{"formula": "PtReRh2", "sg": "P4mm", "xc": "r²SCAN", "remark": "the magnetic order is undecided", "lead of parallel spins over the best other order [meV per magnetic atom]": 0.0}
{"formula": "EuPb2Sb2", "sg": "P-3m1", "xc": "r2SCAN+rVV10", "remark": "the magnetic order is undecided", "lead of parallel spins over the best other order [meV per magnetic atom]": 1}
{"formula": "SbSiU2", "sg": "C2/m", "xc": "r²SCAN", "remark": "the magnetic order is undecided", "lead of parallel spins over the best other order [meV per magnetic atom]": -29}